antiferrodistortive strontium titanium oxide, vanadium-for-titanium substitution, charge 0, spin 1/2, about C1 symmetry, nucleus: V with 6 O at 1.75 to 2.02 Å, part of the defect and with the most spin | HSE06 (remark: transition-metal guests' couplings missed their lab check; some of the distortion may be the host's own; the orbital term is left out, and may be large) | ⁵¹V principal hyperfine parameter Aii closest to zero: -16.9 MHz | A(⁵¹V) principal value (second largest in magnitude): -19.3 MHz | principal ⁵¹V hyperfine coupling constant of largest magnitude: -342 MHz | core part of the ⁵¹V Fermi-contact hyperfine constant AFC: -240 MHz